Simulation summary

crystal; space group; method; remark; result
Zn2P2S6; C2/m; r2SCAN+rVV10; no self-trapped carrier was found; STH binding energy 0.00 eV
MgTe2O5; Pbcn; r2SCAN meta-GGA; no self-trapped carrier was found; STH binding energy 0.00 eV
β-gallium nitride; -; r2SCAN+rVV10; no self-trapped carrier was found; STH binding energy 0.00 eV
CaHfO3; R-3; r2SCAN meta-GGA; -; "STH binding energy 0.69 eV; self-trapped hole (STH) level above Ev 2.13 eV; O-centered hole polaron level depth 2.13 eV"
Cd8Se7S; F-43m; r2SCAN meta-GGA; no self-trapped carrier was found; STH binding energy 0.00 eV
AgPtPS2; P2_1/c; r2SCAN+rVV10; no self-trapped carrier was found; STH binding energy 0.00 eV
cobalt scandium telluride CoScTe; F-43m; r2SCAN+rVV10; no self-trapped carrier was found; STH binding energy 0.00 eV
barium tin oxide BaSn3O4; P-3m1; r2SCAN+rVV10; -; "STH binding energy 0.06 eV; self-trapped hole (STH) level above Ev 0.69 eV; O-centered hole polaron level depth 0.00 eV"